Simulation summary

ordered In$_{0.6}$Ga$_{0.4}$As$_{0.2}$Sb$_{0.8}$ (100) (No. 44) (8.9 Å film) was studied in HSE06 (remark: doubtful: it includes the strain energy of another functional's geometry), where its surface energy σ equals 0.46 J m⁻². MnCu$_4$S$_5$ (100) (No. 82) (4.0 Å film) was studied in MACE-MPA-0 (machine-learned potential), where its surface energy σ equals 0.30 J m⁻². Within PET-MAD-S 1.6 (machine-learned potential), the (111) surface of L12 Pt3In (Pm-3m) (9.2 Å film) is found to have a surface energy σ of 1.40 J m⁻². Rh$_3$Sn (111) (No. 221) (4.5 Å film) was studied in r2SCAN, where its surface energy σ equals 1.50 J m⁻². GdPd$_2$In (110) (No. 225) (4.8 Å film) was studied in PBEsol+SOC, where its surface energy σ equals 0.95 J m⁻². Within MS-PBEl, a (0001) slab of Mg$_3$Bi$_2$ (magnesium bismuthide) (No. 167) (17.2 Å film) (remark: doubtful: it includes the strain energy of another functional's geometry) is found to have a surface energy σ of 0.34 J m⁻². Within LDA, Sc$_5$RhGa$_4$ (110) (No. 123) (9.3 Å film) (remark: doubtful: it includes the strain energy of another functional's geometry) is found to have a surface energy σ of 1.52 J m⁻². Within r2SCAN, the (10-10) surface of Hf2AlB6 (P6/mmm) (13.9 Å film) is found to have a surface energy σ of 3.37 J m⁻². Within HSE06, Fr$_2$HCl (11-20) (No. 166) (14.2 Å film) is found to have a surface energy σ of 0.17 J m⁻². Within r2SCAN+D3(BJ)+SOC, the (001) surface of Mg6Ga5Al (Immm) (12.8 Å film) (remark: doubtful: it includes the strain energy of another functional's geometry) is found to have a surface energy σ of 0.91 J m⁻². Within r2SCAN, the (101) surface of V8Au (I4/mmm) (5.8 Å film) is found to have a surface energy σ of 2.71 J m⁻². Within SevenNet-0 (machine-learned potential), the (001) surface of Mn2Fe (C2/m) (11.2 Å film) is found to have a surface energy σ of 2.09 J m⁻². Within PBEsol, Sr$_2$TeBr$_2$ (11-20) (No. 164) (9.5 Å film) is found to have a surface energy σ of 0.43 J m⁻². ordered Cd$_{0.6}$Zn$_{0.4}$S (100) (No. 5) (13.4 Å film) was studied in r2SCAN+D4 (remark: doubtful: it includes the strain energy of another functional's geometry), where its surface energy σ equals 1.00 J m⁻². Within HSE06, Zr$_5$AgIn$_4$ (110) (No. 123) (8.8 Å film) (remark: doubtful: it includes the strain energy of another functional's geometry) is found to have a surface energy σ of 1.46 J m⁻². W$_6$Ag (001) (No. 12) (10.5 Å film) was studied in PET-OMat-S (machine-learned potential), where its surface energy σ equals 3.91 J m⁻². Au$_3$Sn$_4$ (100) (No. 12) (3.8 Å film) was studied in PBEsol, where its surface energy σ equals 0.82 J m⁻². MgV$_4$AlC$_2$ (11-20) (No. 187) (5.8 Å film) was studied in r2SCAN, where its surface energy σ equals 2.72 J m⁻². Within MACE-MPA-0 (machine-learned potential), the (110) surface of ZnHfN2 (I-42d) (6.6 Å film) is found to have a surface energy σ of 1.57 J m⁻². The (100) surface of D022 VPd3 (I4/mmm) (3.8 Å film) was studied in PET-OMat-S (machine-learned potential) (remark: not the ground state), where its surface energy σ equals 1.71 J m⁻². Within vdW-DF3-opt1, D024 TiPt$_3$ (0001) (No. 194) (4.5 Å film) (remark: doubtful: it includes the strain energy of another functional's geometry) is found to have a surface energy σ of 2.06 J m⁻². Within HSE12s, NiCu$_3$ (001) (No. 59) (12.9 Å film) (remark: doubtful: it includes the strain energy of another functional's geometry) is found to have a surface energy σ of 1.35 J m⁻². Within r2SCAN+SOC, La$_2$RhSe (11-20) (No. 166) (6.2 Å film) (remark: doubtful: it includes the strain energy of another functional's geometry) is found to have a surface energy σ of 1.06 J m⁻². Within PET-OMAD-S (machine-learned potential), TaW$_6$ (100) (No. 139) (6.3 Å film) is found to have a surface energy σ of 4.12 J m⁻².